Calculated properties

With r2SCAN+rVV10, we obtain for the reaction C5HF6O2* + H2O → Hhfac + OH* at a full inhibitor layer of hexafluoroacetylacetone (enol) (bound by Hhfac + NH2* → C5HO2F6* + NH3; 1.7 per nm²) on amorphous Si3N4 with 4.3 NH2 and 4.3 NH per nm² (1.16 nm² cell) (remark: its edge-sharing tetrahedra may be unusually reactive; one patch of a glass that a learned potential made; the slab has a lower form) an interatomic distance across the newly formed O–Si bond in the relaxed product of 1.63 Å.
Calculations on the reaction H2O(g) → OH* + H* (dissociative adsorption) at the two atoms of one dimer (bare Si and bare Si) on otherwise hydrogen-terminated Si(001) 2x1 surface (2.36 nm² cell) with r2SCAN+rVV10 yield an interatomic distance of the newly created O-Si bond in the reaction product of 1.66 Å and an interatomic distance of the newly created H-Si bond in the reaction product of 1.49 Å.
Calculations on the reaction C2H3O2* + H* → AcOH at a full inhibitor layer of acetic acid (bound by AcOH + OH* → C2H3O2* + H2O; 3.4 per nm²) on amorphous SiO2 with 4.1 OH per nm² (1.45 nm² cell) with r2SCAN+rVV10 (remark: one patch of a glass that a learned potential made; the slab has a lower form) yield an interatomic distance across the newly formed O–Si bond in the relaxed product of 1.79 Å.
Calculations on the reaction H2O(g) → OH* + H* (dissociative adsorption; OH goes to the Si atom and H to the Ge atom) at the two atoms of one dimer (bare Si and bare Ge) on bare silicon (001) wafer surface, 2×1 reconstructed (2.36 nm² cell) with r2SCAN+rVV10 yield an interatomic distance of the newly created O-Si bond in the reaction product of 1.65 Å and an interatomic distance of the newly created H-Ge bond in the reaction product of 1.53 Å.